Simulation summary

B2GP-PLYP-D3(BJ)//ωB97X-D3(BJ) gives gas-phase CF3CHFCHF2 fragmentation yielding CF3CHF and CHF2 (parent molecule: 1,1,1,2,3,3-hexafluoropropane) (remark: not checked against measurements) a 0 K bond dissociation energy of 3.78 eV.